Computed values

1. KNaAl2Se4 (space group I422): r²SCAN+rVV10, under hydrostatic pressure bulk modulus under hydrostatic pressure 31 GPa
2. rhombohedral AsBrRa2 (space group R-3m): r²SCAN+rVV10, under hydrostatic pressure bulk modulus under hydrostatic pressure 27 GPa